{"compound": "hexagonal Pt-Pd compound PtPd3", "space_group": "P-6m2, no. 187", "method": "SevenNet-0 (machine-learned potential)", "E_form [eV per atom]": -0.02}
{"compound": "Mn2Ni4Zn3", "space_group": "C2/m", "system": "(001) surface, 22.1 Å film", "method": "AM05", "remark": "doubtful: it includes the strain energy of another functional's geometry", "surface energy [J m-2]": 2.26}